1. amorphous HfO2 with 6.7 F per nm², F atom (bonded to H, and to Hf of the surface; donating an H bond to F) of intact adsorbed HF, coverage 0.84 per nm²: r2SCAN+rVV10 (remark: one small patch, and a learned potential made the glass; the surface is metastable, as it has a lower form; at best metastable, as a reacted form is lower; a bond of the surface opens) internuclear distance of the fluorine-hydrogen bond 1.03 Å, d(F–Hf_surf) 2.18 Å, H···F distance of the donated hydrogen bond 1.29 Å, vertical position with respect to the top non-H surface atom prior to adsorption -0.8 Å
2. hydroxylated rutile SnO2(110) with 4.7 terminal and 4.7 bridging OH per nm², surface Sn atom (bonded to 5 O, and to O of the adsorbate; 1.9 Å below the adsorbate-free surface's top heavy atom) beside the adsorbed product of the step OH* + H2O2 → OOH* + H2O, coverage 0.78 per nm²: r2SCAN ΔSCF on r2SCAN+rVV10 geometries (remark: its lab check passed, but had no case like this; its calibration, in a metal, may not carry over; the product may have lower forms) BE(Sn 3d5/2) relative to E_vac of the surface prior to adsorption (single-line experimental calibration) 492.10 eV
3. amorphous Ga-Zn oxide (Ga:Zn = 2:1), Ga atom (bonded to 3 O; to 4 O without the defect; 1.51 Å from the defect) at an O vacancy (charge 0; the missing O was bonded to 2 Ga and 1 Zn; nearest metals Ga at 1.5 Å, Ga at 1.6 Å, Zn at 1.6 Å, Zn at 3.7 Å and Ga at 3.8 Å): LAK on r2SCAN geometries (remark: such values missed their lab check; a learned potential made the glass; the sign means little, as η is near 1) quadrupole interaction constant C_Q of the ⁷¹Ga nucleus -5.1 MHz
4. Mo2N (space group I41/amd), free-standing (001) nanofilm (thickness 1.19 nm), 18 atomic layers, 300 K, current along the less conductive in-plane <100> axis: PBEsol on rescaled r2SCAN geometries (remark: not checked against measurements) width-normalised Sharvin conductance G_Sh/W 6.51 G₀/nm, ballistic conductance per unit area 0.427 ×10¹⁵ S/m², Sharvin conductance per unit area relative to the bulk value 0.448, conductivity ratio σ/σ_bulk assuming equal, constant relaxation times 0.274
5. gaseous RuF2Cl, name: chlorodifluororuthenium: G0W0@ωB97X-D3(BJ)//ωB97X-D3(BJ) (remark: not checked against measurements) binding energy of occupied level 13, counted from the highest, with levels of like energy grouped 15.0 eV, binding energy of occupied level 14, counted from the highest, with levels of like energy grouped 15.3 eV, binding energy of occupied level 15, counted from the highest, with levels of like energy grouped 15.4 eV, binding energy of occupied level 16, counted from the highest, with levels of like energy grouped 15.5 eV, binding energy of occupied level 17, counted from the highest, with levels of like energy grouped 16.8 eV, binding energy of occupied level 18, counted from the highest, with levels of like energy grouped 17.0 eV
6. clean wurtzite ZnO(10-10) surface, recoil ejection of Zn from the surface, kick along the outward normal to the Zn atom, which has 4 Zn-O bonds to the surface and lies 0.84 Å below the highest atom, 1.34 nm² cell at 0 K, one trajectory after a recoil of 14.72 eV: r2SCAN molecular dynamics magnetic moment from the spin density inside the Zn's atomic spheres at a simulation time of 8.18 fs 0.00 μB, magnetic moment from the spin density inside the Zn's atomic spheres at a simulation time of 16.66 fs 0.00 μB, magnetic moment from the spin density inside the Zn's atomic spheres at a simulation time of 23.97 fs 0.00 μB, magnetic moment from the spin density inside the Zn's atomic spheres at a simulation time of 33.31 fs 0.00 μB, magnetic moment from the spin density inside the Zn's atomic spheres at a simulation time of 41.88 fs 0.00 μB, magnetic moment from the spin density inside the Zn's atomic spheres at a simulation time of 53.62 fs 0.30 μB
7. Ge (space group Fd-3m), Pb replacing Ge at a full screw dislocation, Burgers vector 1/2⟨110⟩, line along ⟨110⟩, core structure: glide set, reconstructed with a double period, one defect per 16.1 Å of line: r²SCAN (remark: this method missed its lab check in Si; the clean core has a lower form, which was corrected for; the clean dislocation would itself be charged) binding energy to the dislocation in charge state 0 (positive = attractive) 0.34 eV
8. Ti (space group P63/mmc), Ar trapped at a vacancy, Ar next to 12 Ti: r²SCAN Bader charge on Ar -0.38 e, V_Bader(Ar) 18.3 Å³
9. chemisorbed N atom on cyclopentadienyl-modified Mo(110) (2.3 ligands/nm²), 1.75 nm² cell: r2SCAN+rVV10//rev-vdW-DF2 (remark: the same calculation in rev-vdW-DF2 missed its lab check on clean surfaces; the clean surface's cell may differ in width) weakening of adsorption relative to the clean surface (positive if weaker) -0.16 eV
10. amorphous In-Ga-Zn oxide (In:Ga:Zn = 2:1:2), In atom (with a share of the trapped electrons; neighbours O at 2.08, 2.13, 2.13 and 2.32 Å; H at 2.36 Å; nearest metal Ga at 2.78 Å; 2.23 Å from the defect) at an O vacancy with one H 2.2 Å away (charge -1; as H on metal; the missing O was bonded to 3 In and 1 Ga; the metals nearest to the vacant site are Ga at 1.6 Å, In at 2.2 Å, In at 2.5 Å, In at 2.5 Å and Ga at 3.4 Å): HSE06 on r2SCAN geometries (remark: such values missed their lab check, which had only other elements; a learned potential made the glass; it may ionize in a larger cell; metals trap two of the electrons, and in HSE06 such forms are almost never as stable as charge +1) C_Q(¹¹⁵In) 207 MHz, η_Q 0.64
11. c-In2O3, Mg–Mg defect pair (Mg_In–Mg_In), charge -1, spin 1/2, on the In site with 6 O at a mean 2.18 Å and the In site with 6 O at a mean 2.19 Å, about C1 symmetry, nucleus: Mg with 6 O at 2.10 to 2.18 Å, part of the defect, 2.1 Å from the atom with the most spin: PBEsol on HSE06 geometries (remark: this charge is never the stable one; the sign means little, as η is near 1) magnesium-25 quadrupole coupling constant eQV_zz/h 4.40 MHz
12. monoclinic (P21/c) HfO2 with S on 1.56% of the anion sites, stress-free, Hf32O63S cell: r²SCAN (remark: not checked against measurements) ⟨ε_∞⟩ 4.66